Computed values

1. Si0.5Ge0.5(100)-(2×1) slab whose dimer atoms each carry one H, C atom (in CH3O; bonded to 3 H and O) of reacted HCHO (turned into CH3O (with H from the slab, on Si)), coverage 0.82 per nm²: r²SCAN on r²SCAN+rVV10 geometries (remark: one random arrangement of the alloy; other products may be lower) atoms-in-molecules (AIM) charge on C in the ground state 0.51 e, Bader atomic charge q(C) in the core-hole final state, hole charge counted -0.60 e, core-hole-induced increase in the adsorbate's Bader electron count (overestimates CT) 0.18
2. amorphous Si3N4 with 4.3 F and 4.3 NH per nm², C atom (in C2H3O2; bonded to 3 H and C) of reacted acetic acid (split into C2H3O2 (on Si) and H (on N)), coverage 0.86 per nm²: r²SCAN on r²SCAN+rVV10 geometries (remark: one small patch, and a learned potential made the glass; the surface is metastable, as it has a lower form; other products may be lower) atoms-in-molecules (AIM) charge on C in the ground state 0.05 e, Bader atomic charge q(C) in the core-hole final state, hole charge counted -1.08 e, core-hole-induced increase in the adsorbate's Bader electron count (overestimates CT) 0.10